monoclinic Ga2O3, hafnium substituting for gallium complexed with the oxygen self-interstitial, defect charge +1, Ga site with CN = 6 and O site with CN = 3, C1 point symmetry by RPBE at r2SCAN's lattice -> O–O bond length at the defect 1.558 Å
monoclinic P21/c Hf0.25Zr0.75O2 with 6.25% cation-site Al doping and 1.56% of O sites vacant for charge compensation, 0 GPa, Zr23Hf7Al2O63 quasirandom supercell, single configuration by r2SCAN meta-GGA (remark: not checked against measurements) -> E − E_Pca2_1 -47.1 meV per formula unit
fluorinated m-HfO2(001) with 7.6 bridging F/nm², surface Hf atom (bonded to 4 O and 2 F, and to Br of the adsorbate; 0.9 Å below the adsorbate-free surface's top heavy atom) beside reacted HBr (split into Br (on Hf) and H (on O)), adsorbed at an areal density of 0.95/nm² by r2SCAN on r2SCAN+rVV10 geometries (remark: one of several forms of this termination; the surface is metastable, as it has a lower form; other products may be lower) -> ground-state partial charge on Hf from Bader analysis 2.65 e, atoms-in-molecules (AIM) charge on Hf with the core vacancy present and its charge counted 2.75 e
c-Si, substitutional gold impurity complexed with a substitutional indium impurity, charge +1, spin 1/2, about Cs symmetry, nucleus: Si with 4 Si at 2.35 to 2.36 Å, 3.73 Å from the atom with the most spin, mean of 2 alike by HSE06 hybrid DFT (remark: the isotropic part lacks core polarization) -> ²⁹Si HFC A_xx (principal value of smallest magnitude) -7.74 MHz, intermediate-magnitude principal value of the ²⁹Si hyperfine tensor -8.20 MHz, largest-magnitude principal value of the ²⁹Si hyperfine tensor -20.4 MHz
cobalt interstitial in amorphous WO3, net charge +3, Fermi energy at midgap, cell average over ground-state sites by PBEsol on r2SCAN geometries (remark: not checked against measurements; a learned potential made the glass; the glass settled further in some cells) -> incorporation energy with respect to bulk Co -1.35 eV, solution energy relative to a free Co atom -7.17 eV
Zr–N bond cleavage in Zr(OH)3-NHZr(OH)3 (a cluster model of an oxidized zirconium nitride surface) by HF in aqueous solution, with 3 extra explicit water molecules and 1 M etchant, route where the new group first attaches to the metal by ωB97M-V/C-PCM//B3LYP-D4 (remark: this method missed its lab check; the metal has fewer neighbors than in many solids, so may react far more easily than its film; the metal may hold too few waters; ωB97M-V's barriers on metals are below measured ones; forms with a further bridge, which can be much lower, were left out) -> effective activation Gibbs energy at 25 °C (maximum rise above the lowest preceding minimum, reactants included) 70.6 kJ/mol, log₁₀(k_TST/s⁻¹) per bond (25 °C, [etchant] = 1 M) 0.4
the reaction Rh(acac)(CO)2* + O* → Rh(CH3C(O)CHC(CH2)O)(CO)2* + OH* on Rh(100), acac: acetylacetonate by RPBE//rev-vdW-DF2 -> barrier height from the separately adsorbed reactants 1.03 eV
gaseous Ru(iPrCp)2, name: bis(isopropylcyclopentadienyl)ruthenium by binary-encounter-Bethe (BEB) theory on G0W0 levels//ωB97X-D3(BJ) (remark: not checked against measurements) -> σ_max (total electron-impact ionization) 50.2 Å², incident electron energy at maximum ionization cross section 70 eV
oxygen interstitial (O_i) in the vicinity of the monolayer WS2/a-HfO2 interface, 0.3 Å into the monolayer WS2 from interface 1, bonded to 3 Hf at charge +1, bonded to 3 Hf at charge -2 by HSE06+D3(BJ) (remark: one site in one model; one charge is only metastable; the glass itself may hold the carrier; includes a wider rearrangement of the stack; the defect moves or rebonds away from this site; not converged with the cell's size; its depth differs with its charge; this method missed its lab check; includes rebonding) -> vertical charge transition level (+1 → 0, at the charge-+1 geometry) above the valence band edge of monolayer WS2 1.74 eV, lattice relaxation energy following the vertical +1 → 0 transition 2.70 eV, mass-weighted distortion ΔQ (+1/0) 29.0 amu^½ Å
the reaction cyclo[CCHCHCHCH]* → cyclo[CCCHCHCH]* + H* on Sc/Si-terminated ScSi(010) (axes c < a < b) by harmonic transition-state theory on rev-vdW-DF2 (remark: this method missed its lab check on barriers) -> log10 of the rate constant of the forward reaction in s⁻¹ at 200 °C 2.5, log10 of the rate constant of the forward reaction in s⁻¹ at 300 °C 4.4, log10 of the rate constant of the forward reaction in s⁻¹ at 400 °C 5.8, log10(k_rev/s⁻¹) at 300 °C, per site at unit coverages 3.9
Co(iPr-dad)2 adsorbed on Co/Si-terminated CoSi(100) precovered with 14.1 Si per nm², 1.56 nm² cell, iPr-dad: 1,4-diisopropyl-1,4-diazabutadiene by optB88-vdW//rev-vdW-DF2 (remark: the same calculation in rev-vdW-DF2 missed its lab check on clean surfaces; the surface itself rearranges) -> energy of adsorption (negative = exothermic) -2.04 eV, change in E_ads with respect to the pristine surface (positive = less strongly bound) 0.25 eV
the reaction Ni(tmeda)Cl2* → Ni(tmeda)Cl* + Cl* on Al/Ni-terminated NiAl(110) precovered with 3.0 CH3CH(CH2)CH3 per nm², 1.64 nm² cell, tmeda: tetramethylethylenediamine by harmonic transition-state theory on RPBE//rev-vdW-DF2 (remark: the barrier may be far too high, as the path may not begin at the reactant's lowest pose; may be too fast, as any rise to the separated fragments isn't counted; may be bound too weakly, as this method favours another spin; the reactant is unbound in this method, so this means little) -> log10 of the rate constant of the forward reaction in s⁻¹ at 200 °C -5.8, log10 of the rate constant of the forward reaction in s⁻¹ at 300 °C -2.6, log10 of the rate constant of the forward reaction in s⁻¹ at 400 °C -0.4
Mo2C (Pbcn), dissolved In, rich limits set by the pure elements or spontaneous vacancies, ignoring other compounds by optB86b-vdW on r2SCAN geometries (remark: not checked against measurements) -> equilibrium interstitial diffusion activation energy Q in the Mo-rich limit, measured from its lowest-energy site 5.35 eV, equilibrium interstitial diffusion activation energy Q in the C-rich limit, measured from its lowest-energy site 5.63 eV
non-crystalline Hf2Si2O5N2, reaction Hf-O + HCl → Hf-Cl + H-O of one molecule with one Hf-O bond, at one 2.02 Å bond picked for a low transition state, with the attacked Hf bonded to 3 O and 2 N, and the leaving O to 1 Si and 1 Hf at an angle of 104° to the bond by r2SCAN+rVV10 (remark: a learned potential made the glass; the attacked bond doesn't fully break) -> ZPE correction to the TS energy (relative to the gas-phase molecule and the empty glass) 0.03 eV, ΔE_ZPE for the reaction (starting from the free gas and the empty glass) 0.13 eV
gaseous AsCl2(OiPr), name: dichloro(isopropoxy)arsine by binary-encounter-Bethe (BEB) theory on G0W0 levels//ωB97X-D3(BJ) (remark: not checked against measurements) -> incident electron energy at maximum ionization cross section 72 eV
the reaction CH3CH2I* → CH2CH2I* + H* on Ru(0001) precovered with 4.9 C2H5 per nm², 1.02 nm² cell by r2SCAN+rVV10//rev-vdW-DF2 (remark: not checked against measurements; an adsorbed state may be short-lived; the layer has a lower arrangement that the search missed; the search may have missed a lower arrangement of the layer) -> reaction energy with each species adsorbed separately 0.41 eV
oxidative addition of CH3CH2I to Ir(acac)(cod) in the gas phase, giving Ir(C2H5)(acac)(cod)I, acac: acetylacetonate, cod: 1,5-cyclooctadiene by ωB97X-D3(BJ) -> Ir partial charge in the first reactant (Hirshfeld scheme) 0.20 e, internuclear distance of the reacting C–I bond in the second reactant 2.13 Å, Mayer bond order (MBO) of the reactive C–I bond in the second reactant 1.03, Hirshfeld charge of the reacting C atom in the second reactant -0.08 e
antimonselite (Sb2Se3), argon interstitial defect by r2SCAN+rVV10 (remark: this charge state isn't settled) -> net atomic charge of Ar from Bader analysis, defect charge state -2 -0.08 e
bare (010) surface of NiSi (space group Pnma, b < a and b < c), O atom (bonded to C, and to Si of the surface) of intact adsorbed Cr(CO)6, adsorbed at an areal density of 0.89/nm² by PBEsol ΔSCF on r2SCAN+rVV10 geometries (remark: not checked against measurements; the thin slab distorts; the surface is metastable, as it has a lower form; at best metastable, as a reacted form is lower) -> O 1s binding energy shift relative to O bonded to C in gas-phase Cr(CO)6 (work function of the adsorbate-free surface added) -3.71 eV
Cu (Fm-3m), cleavage fracture on a (100) plane decorated with Rh_Cu substitutional defects, 1 Rh per 4 primitive in-plane unit cells (planar density 3.92 × 10¹⁴ cm⁻²), electrically neutral cell, fracture plane between layers initially 1.79 Å apart by r2SCAN meta-GGA (remark: this method missed its lab check) -> change in relaxed cleavage energy per rhodium atom (energy of segregation from the crystal to the cleaved surface, negative means embrittlement) 0.37 eV, relative shift of the relaxed separation work from the pure-crystal value 6.7 %
Re(0001) surface, no adsorbates or surface termination groups, reaction AlMe3 → AlMe2* + Me* (dissociative adsorption), in-plane supercell area 1.05 nm² by r2SCAN+rVV10 (remark: not checked against measurements) -> adsorption energy before reaction (negative if bound) -2.19 eV, reaction energy relative to the separated reactants -2.51 eV, reaction energy relative to the separated reactants, product at the best site found -2.72 eV
a free-standing (0001) film of 7 cation layers cut from wurtzite (P63mc) ZnO, 2×2 cell, with 2 × (OH⁻ added on the positive face and H⁺ added on the negative face), doped with 1 Ga for Zn and 1 N for O per 36 Å² cell, dopants in the outermost cation layer at the polarization's positive face by r2SCAN+rVV10 (remark: this method missed its lab check) -> ΔE_seg(Ga) relative to the middle of the film, < 0 if favorable -0.315 eV per Ga
V_O + 2H defect close to the Si4O5N2/Si(001) interface, 0.6 Å deep in Si, measured from interface 2 by HISS (remark: one site in one model; a metastable level in HSE06; the same calculation in HSE06 missed its lab check) -> (+2/+1) charge transition level above the Si VBM 0.82 eV
θ-Al2O3 (C2/m), Ga on Al's site next to Hf on Al's site, charge 0, spin 1/2, on the Al site with 4 O at a mean 1.77 Å and the Al site with 6 O at a mean 1.93 Å, about C1 symmetry, nucleus: O with 2 Al at 1.76 to 1.80 Å and 1 Ga at 1.87 Å, 3.24 Å from the atom with the most spin by PBEsol on HSE06 geometries (remark: this charge is never the stable one) -> ¹⁷O isotropic hyperfine coupling constant -148 MHz, ¹⁷O anisotropic HFCC A_aniso (A∥ = A_iso + 2A_aniso) -15.3 MHz, ¹⁷O nuclear quadrupole coupling e²Qq/h 4.03 MHz, atomic spin population (Voronoi partitioning) 0.113 electrons
B1 MgO, fluorine substituting for oxygen complexed with nitrogen substituting for oxygen, charge +1, spin 1/2, about C2 symmetry, nucleus: N with 6 Mg at 2.10 to 2.17 Å, part of the defect and with the most spin by PBEsol on HSE06 geometries -> a_iso(¹⁴N) 11.5 MHz, axial part b of the ¹⁴N hyperfine interaction (A∥ = a_iso + 2b) 31.1 MHz, ¹⁴N nuclear quadrupole coupling constant 6.00 MHz, atomic spin population (Voronoi partitioning) 0.690 electrons
bare (110)-oriented Mo, band of the rock of CH3 bonded to Al and Mo (the higher in wavenumber of 2 such; one mode per cell) at the reacting site after the step AlMe3 → AlMe2* + Me*, 1.1 nm² per periodic cell by rev-vdW-DF2 (remark: such values missed their lab check in r2SCAN+rVV10; the product may have lower forms) -> harmonic frequency 629 1/cm
alpha-cristobalite SiO2 (101) surface, single silanol coverage 4.9 /nm², reaction O-Hf(C5H5)2Me* + H2O → O-Hf(C5H5)2(OH)* + CH4 (co-reactant's ligand exchange; following O-H* + HfCp2Me2 → O-Hf(C5H5)2Me* + CH4; the grafted Hf is bonded to one O of the surface), in-plane supercell area 1.63 nm² by r2SCAN+rVV10 (remark: not checked against measurements) -> adsorption energy before reaction (negative if bound) -0.69 eV, reaction energy from separated reactants to separated products -1.80 eV, pre-desorption reaction energy, from separated reactants to adsorbed products -2.00 eV, energy cost of desorbing the gaseous product from the surface 0.20 eV
IrSi (Pnma), zirconium substituting for iridium by PBEsol on r2SCAN geometries (remark: not checked against measurements; may not be converged with the cell's size) -> Zr impurity formation energy, referenced to bulk Zr and bulk Ir 0.46 eV
regular O atom (as a self-trapping site) near the interface of amorphous Al2O3 on amorphous InGa3Zn2O8, site in the amorphous Al2O3 film, 3.8 Å off interface 2, CN = 2 (Al) by TASK (remark: one site in one model; shallow levels aren't counted) -> only stable charge state within the gap of amorphous InGa3Zn2O8 0.00 e
reaction HfH(cyclo[CCHCHCHCH])CpCl* → HfH(cyclo[CCHCHCHCH])Cl* + (Cp)* on Hf/N-terminated HfN(100) by rev-vdW-DF2 (remark: this method missed its lab check; the barrier may be far too high, as the path may not begin at the reactant's lowest pose; the saddle is mainly another motion than the bond's breaking) -> energy barrier for the surface reaction from the adsorbed initial state 0.84 eV
In2O3(111) (bixbyite, hydroxylated, bridging OH: 3.4 nm⁻²), Sn atom (in C4H13N2OSn; bonded to O and 2 N, and to 2 O of the surface) of the adsorbed product of the step O-Sn(NMe2)3* + H2O → O-Sn(NMe2)2(OH)* + HNMe2 (earlier: Sn(NMe2)4 binds at O-H and loses NMe2 as HNMe2), adsorbed at an areal density of 0.56/nm² by PBEsol ΔSCF on r2SCAN+rVV10 geometries (remark: not checked against measurements; the product may have lower forms) -> Sn 3d5/2 core-level shift vs. Sn bonded to 4 N in gas-phase tetrakis(dimethylamido)tin -1.08 eV
HfO2:(Sc,W) in the polar Pca2₁ phase, on 12.5% and 6.25% of cation sites respectively, no applied stress, one quasirandom Hf26Sc4W2O64 supercell, single-domain homogeneous reversal, Pbcm-mediated, O crossing from one side of the cation planes to the other by r2SCAN meta-GGA (remark: the same calculation in r2SCAN+rVV10 missed its lab check; real films switch at far lower fields) -> forward-switching intrinsic E_c, from the steepest gradient of the energy–polarization path 20.2 MV/cm, E_c,int from the path's maximum slope, backward direction 21.3 MV/cm